Simulation summary

- MgO in Fm-3m: HSE06 Θ_D 947 K; vs experimental value: Debye temperature 946 K (calorimetric, low-temperature limit)